Calculated properties

Formula & Case & Functional & Remark & Thermochemical threshold energy at 0 K [eV] \\
\hline
gas-phase dissociative electron attachment e⁻ + Hdmae → dmae⁻ + H & parent molecule: 2-dimethylaminoethanol, dmae: 2-dimethylaminoethoxyl radical & ωB97M-V//ωB97X-D3(BJ) & not checked against measurements & 2.67 \\
gas-phase dissociative ionization e⁻ + 4-FC6H4NH2 → C6H5FN (SMILES [NH]c1ccc(F)cc1) + H⁺ + 2 e⁻ & parent molecule: 4-fluoroaniline & r²SCAN-D4//ωB97X-D3(BJ) & - & 17.24 \\
the gas-phase ion-pair formation e⁻ + In(CH2Ph)Cl2 → In(CH2Ph)Cl⁺ + Cl⁻ + e⁻ & - & B2GP-PLYP-D3(BJ)//ωB97X-D3(BJ) & not checked against measurements & 6.98 \\
gas-phase dissociative electron attachment e⁻ + BMe2(AsH3) → BMe(AsH3)⁻ + CH3 & - & B2GP-PLYP-D3(BJ)//ωB97X-D3(BJ) & not checked against measurements; spin-contaminated; the neutral has a lower form & 3.52 \\
gas-phase ion-pair formation e⁻ + GaCl(NMe3) → GaCl⁻ + NMe3⁺ + e⁻ & - & PBE0-D3(BJ)//ωB97X-D3(BJ) & not checked against measurements & 7.88 \\
gas-phase dissociative electron attachment e⁻ + MoCl(OEt) → MoCl⁻ + OEt & - & ωB97M-V//ωB97X-D3(BJ) & not checked against measurements; a ground state's spin is unsure; a structure keeps a stray imaginary mode & 2.38 \\
the gas-phase ion-pair formation e⁻ + RuCpCl(CO) → RuCpCl⁻ + CO⁺ + e⁻ & - & B2GP-PLYP-D3(BJ)//ωB97X-D3(BJ) & not checked against measurements; a ground state's spin is unsure & 14.93 \\
the gas-phase dissociative electron attachment e⁻ + c-C3F6O → C2F3O (SMILES F[C]1OC1(F)F) + CF3⁻ & parent molecule: hexafluoropropylene oxide & CCSD(T)//ωB97X-D3(BJ) & not checked against measurements & 2.48 \\
ionizing electron–Al(OH$_2$) collision yielding H$_2$O⁺ + Al + 2e in the gas phase & - & PBE0-D3(BJ)//ωB97X-D3(BJ) & not checked against measurements; a structure keeps a stray imaginary mode; the neutral has a lower form & 12.77 \\
gas-phase dissociative electron attachment e⁻ + GaH2(NEt2) → GaH2 + NEt2⁻ & - & r²SCAN-D4//ωB97X-D3(BJ) & not checked against measurements & 2.56 \\
gas-phase dissociative electron attachment e⁻ + MoCl4(NMe2) → MoCl3(NMe2) + Cl⁻ & - & B2GP-PLYP-D3(BJ)//ωB97X-D3(BJ) & not checked against measurements; spin-contaminated & -1.22 \\
the gas-phase dissociative electron attachment e⁻ + Ir(OH)3 → Ir(OH)2 + OH⁻ & - & B2GP-PLYP-D3(BJ)//ωB97X-D3(BJ) & not checked against measurements; a ground state's spin is unsure & 1.63 \\